DFT results

When neutral V_{P} (next to 3 Ga and 1 P) in GaAlP2 in R3m (28-atom supercell) is calculated with DFT-LDA (remark: doubtful), the total spin magnetic moment of the cell is 0.001 Bohr magnetons and the max. atomic spin moment ms is 0.000 Bohr magnetons.
We ran r2SCAN meta-GGA on P_{O} (next to 2 Al and 1 Sc) in GaScAl2O6 in Imm2 (1 out of 24) and found that its total spin magnetic moment of the cell is 1 Bohr magnetons and its max. atomic spin moment ms is 0.311 Bohr magnetons.
We ran r2SCAN meta-GGA on Nb_{Mo} in sodium molybdate in I41/amd (1 out of 4) and found that its total spin magnetic moment of the cell is 1 Bohr magnetons and its max. atomic spin moment ms is 0.193 Bohr magnetons.
When Bi_{Cd} in CdZnTe2 in P3m1 (1 out of 9) is calculated with DFT (PBEsol) (remark: doubtful), the total spin magnetic moment of the cell is 0.498 Bohr magnetons and the max. atomic spin moment ms is 0.100 Bohr magnetons.
We ran PBE+D3(BJ) on neutral V_{H} (site 1 of 2) in Mg3H4O5 in P-3m1 (48-atom supercell) and found that its total spin magnetic moment of the cell is 1.006 Bohr magnetons and its max. atomic spin moment ms is 0.512 Bohr magnetons.
When Ag_{Mg} in rutile magnesium fluoride in P42/mnm (doped at 1 in 8, biaxially strained by +1.5% in the (001) plane) is calculated with DFT (PBE), the total spin magnetic moment of the cell is 1 Bohr magnetons and the max. atomic spin moment ms is 0.589 Bohr magnetons.
We ran r2SCAN meta-GGA on neutral V_{Sn} (site 2 of 2) in Sn3GeO8 in Immm (24-atom supercell) and found that its total spin magnetic moment of the cell is 4 Bohr magnetons and its max. atomic spin moment ms is 0.695 Bohr magnetons.
We ran HSE06 hybrid DFT on As substituting for Ge in Ti2Pt2GeSi in P-4m2 (1 in 4) (remark: doubtful) and found that its total spin magnetic moment of the cell is 0.495 Bohr magnetons and its max. atomic spin moment ms is 0.055 Bohr magnetons.